Calculated properties

- K$_{2}$Co$_{3}$F$_{8}$ (C2/m): r²SCAN+U V/N 15.4 Å³/atom
- C$_{5}$H$_{5}$Cl$_{2}$CuNO (P2$_{1}$/c): r²SCAN+rVV10 V/N 12.0 Å³/atom